DFT results

* La6P3SeS2 (space group C2/m), (100) slab, La2PS termination above La2PSe: r2SCAN+rVV10 E_vac − E_F 2.50 eV
* Mo2TeSe2S (space group P3m1), (0001) surface, ending in Se over Mo, Se, Se, Mo, Se and Te: r2SCAN+rVV10 E_vac − E_F 4.72 eV